Computed values

hybrid DFT (HSE06) run on diamond cubic Si in Fd-3m, interstitial Si, charge +1, spin 1/2, about C3v symmetry, nucleus: Si with 4 Si at 2.35 to 2.39 Å, 5.19 Å from the atom with the most spin (remark: this charge is never the stable one; rough, as it's sensitive to the k-mesh; the isotropic part lacks core polarization) finished: eigenvalue of A(²⁹Si) closest to zero = -8.74 MHz, intermediate-magnitude principal value of the ²⁹Si hyperfine tensor = -8.74 MHz, ²⁹Si A-tensor eigenvalue of greatest magnitude = -14.0 MHz
hybrid DFT (HSE06) run on 4H-SiC in P63mc, Fe on Si's site, 4H polytype, charge +1, spin 3/2, on the hexagonal site of Si, about C3v symmetry, nucleus: Si with 4 C at 1.88 to 1.89 Å, 3.08 Å from the atom with the most spin, mean of 3 alike (remark: the ground state is unsure; the isotropic part lacks core polarization) finished: eigenvalue of A(²⁹Si) closest to zero = -1.51 MHz, intermediate-magnitude principal value of the ²⁹Si hyperfine tensor = -1.84 MHz, ²⁹Si A-tensor eigenvalue of greatest magnitude = -4.09 MHz